First-principles data

amorphous 3:1:2 indium-gallium-zinc oxide, O atom (neighbours Zn at 1.98 Å (which has 4 O), In at 2.14 Å (6 O), In at 2.23 Å (6 O), In at 2.24 Å (6 O)), defect-free, quenched sample 2, 1 eV broadening, energy scale calibrated to ZnO's measured peak | r2SCAN with half a core hole (remark: not checked against measurements; a learned potential made the glass) | σ_peak (O K-edge absorption, 1st of 6 peaks) 0.99 Mb | O K-edge XAS peak cross-section (peak 2 of 6) 0.99 Mb | O K-edge XANES peak cross-section (peak 3 of 6) 0.86 Mb | cross section at the 4th of 6 maxima in the O K-edge XANES 0.85 Mb | cross section at the 5th of 6 maxima in the O K-edge XANES 0.84 Mb | cross section at the 6th of 6 maxima in the O K-edge XANES 0.43 Mb
ferroelectric orthorhombic (Pca2_1) Hf0.5Zr0.5O2(001) sandwiched between RuAl(110) electrodes under short-circuit conditions, 8 cation planes thick, ordered alloy, CsCl-type RuAl strained to fit the film, abrupt single-domain model, polarization counted from cubic fluorite, polarized from bottom to top, with one O vacancy in the outermost layer at the bottom interface, one per 79 Å², neutral cell | PBEsol on r2SCAN+rVV10 geometries (remark: not checked against measurements) | VFE (uncorrected, relative to O2 at 0 K) 3.64 eV
a regular Zn-O bond near the interface of amorphous HfO2 on amorphous InGa3Zn2O8, 0.2 Å into the amorphous InGa3Zn2O8 from interface 2, total charge 0, reaction: Zn-O + H2 → Zn-H + H-O | hybrid DFT (HSE06) (remark: one path at one site in one model; not checked against measurements) | E_TS − E_IS 0.12 eV | energy of the transition state relative to the final state 0.83 eV | energy of reaction (final minus initial state) -0.70 eV
the reactant complex of the gas-phase insertion RhCl(CO)2 + SiF2 → Rh(SiClF2)(CO)2, singlet | PBE0-D3(BJ)//ωB97X-D3(BJ) (remark: not checked against measurements) | enthalpy at 298 K with respect to the infinitely separated reactants -157.6 kJ/mol
SiF2I* → SiF2* + I* on the Si/Ti-terminated C54-TiSi2(131) surface (lattice parameters a < b < c) | RPBE//rev-vdW-DF2 | activation energy from the adsorbed reactant 0.04 eV
pristine iridium (111) substrate, Sn atom (in Cl3Sn; bonded to 3 Cl, and to Ir of the surface) of reacted SnCl4 (split into Cl3Sn (on Ir) and Cl (on Ir)), coverage 0.98 per nm² | RPBE ΔSCF on r2SCAN+rVV10 geometries (remark: not checked against measurements; other products may be lower) | Sn 3d5/2 binding energy shift relative to Sn bonded to 4 Cl in gas-phase SnCl4, with the work function of the adsorbate-free surface added -3.95 eV
the reaction CH3CN* + O* → CH2CN* + OH* on Cu(111) | harmonic transition-state theory on r2SCAN+rVV10//rev-vdW-DF2 (remark: the same calculation in rev-vdW-DF2 missed its lab check on barriers) | log10 of the backward rate constant in site⁻¹ s⁻¹ at 300 °C and unit coverages 9.5
diamond-cubic germanium, vacancy–nitrogen complex (V_Ge–N_Ge), at the measured lattice, charge -3 | DFT (r2SCAN) | q_Bader(Ge) averaged over 3 atoms 2.6 Å from the defect center 0.49 e | Bader charge on a single Ge atom at 2.8 Å from the defect centre 0.09 e | q_Bader(Ge) averaged over 2 atoms 2.9 Å from the defect center 0.07 e | q_Bader(Ge) averaged over 2 atoms 3.9 Å from the defect center -0.02 e | q_Bader(Ge) averaged over 4 atoms 4.1 Å from the defect center -0.03 e | q_Bader(Ge) averaged over 2 atoms 4.2 Å from the defect center -0.04 e
α-PbO2-type TiO2 with 1 Sr for Ti and 1 O vacancy in 8 formula units, lowest arrangement found, stress-free | DFT (PBEsol) (remark: the same calculation in r2SCAN+rVV10 missed its lab check; the α-PbO2-type cell is probably only metastable; the α-PbO2-type cell is partly reconstructed; these methods wrongly put other TiO2 phases below rutile; the α-PbO2-type cell's phonons weren't tested) | total-energy difference (this phase minus rutile) -27.5 meV per formula unit
hydroxylated monoclinic ZrO2(-111), with 4.5 bridging OH per nm², C atom (in C9H17N2O3Zr; bonded to H, O and 2 C; one of 2 alike) of the adsorbed product of the step O-Zr(C5H5)(NMe2)2* + O3 → O-Zr(NMe2)2(C5H5O3)* (earlier: ZrCp(NMe2)3 binds at O-H and loses NMe2 as HNMe2), coverage 0.75 per nm² | r2SCAN on r2SCAN+rVV10 geometries (remark: the product may have lower forms) | Bader atomic charge q(C) in the electronic ground state 0.45 e | Q_Bader of C (final state, incl. core-hole charge) -0.56 e | core-hole-induced increase in the adsorbate's Bader electron count (overestimates CT) 0.14 | peak-to-peak variation of the initial-state carbon 1s shift among like atoms 0.05 eV
the reaction Ru(EtCp)2* + O* → Ru(cyclo[C(CH2CH2)CHCHCHCH])(EtCp)* + OH* on Ru(10-11) | RPBE//rev-vdW-DF2 | activation barrier with respect to the separately adsorbed reactants 1.90 eV
α-cristobalite SiO2(101) surface with a single-silanol density of 4.9 nm⁻², reaction O-MoOCl3* + H2S → O-MoOCl2(SH)* + HCl (co-reactant's ligand exchange; following O-H* + MoOCl4 → O-MoOCl3* + HCl; the grafted Mo is bonded to one O of the surface), 1.63 nm² cell | r2SCAN+rVV10 (remark: this method missed its lab check on barriers) | activation energy from the adsorbed state 0.54 eV | ΔE_TS with reactants at infinite separation as reference 0.06 eV | backward barrier from the adsorbed products 0.09 eV | energetic span of the reaction path, desorption included (largest rise from any state to a later one) 0.74 eV
Si–Si bond breaking by F⁻ attack on Si(SiH3)3-SiH3 in water (cluster model for Si), 3 further explicit waters, etchant at 1 mol/L, direct path with no adduct | LC-ωPBE-D3(BJ)/SMD//B3LYP-D4 (remark: this method missed its lab check) | relative Gibbs energy of the pre-reactive complex (25 °C, separated reactants as zero) 38.9 kJ/mol | TS1 Gibbs energy minus the sum of the isolated reactant Gibbs energies (Si-F formation, Si-Si scission, T = 25 °C) 153.9 kJ/mol | Gibbs free energy of the intermediate (bond cleaved, new group on the central atom) relative to the separated reactants at 25 °C 141.6 kJ/mol | G_rel of the second TS (H transfer and Si–O bond formation, 25 °C, zero at the isolated reactants) 147.3 kJ/mol | Gibbs free energy change from the separated reactants to the product complex at 25 °C 22.1 kJ/mol
gas-phase reaction PdCp(allyl) + NH3 → PdCp(NH2) + propene | transition-state theory on CCSD(T)//PBE0-D3(BJ) (remark: not checked against measurements; the saddle lies below the separated products; a ground state's spin is unsure; the barrier from the reactants' complex may be much higher) | log10(k_obs/s⁻¹) under pseudo-first-order conditions, 100 Pa co-reactant, 200 °C -10.0 | log10(k_obs/s⁻¹) under pseudo-first-order conditions, 100 Pa co-reactant, 300 °C -7.8 | log10(k_obs/s⁻¹) under pseudo-first-order conditions, 100 Pa co-reactant, 400 °C -6.3
elementary step Mo(C6H6)(NH3)* → Mo(NH3)* + C6H6* on the Mo/N termination of β-Mo2N(001) | RPBE//rev-vdW-DF2 (remark: this method puts whole depositions too far uphill; close to its periodic image, so may depend on the cell's size) | reaction energy with each species adsorbed separately -0.57 eV
the gas-phase reaction LaCl3(C2H4) → LaCl3 + C2H4 | a collision-limit estimate on ωB97M-V//PBE0-D3(BJ) (remark: not checked against measurements) | maximum possible log10 k∞ at 200 °C, k∞ in s⁻¹ 9.2 | maximum possible log10 k∞ at 300 °C, k∞ in s⁻¹ 10.4 | maximum possible log10 k∞ at 400 °C, k∞ in s⁻¹ 11.2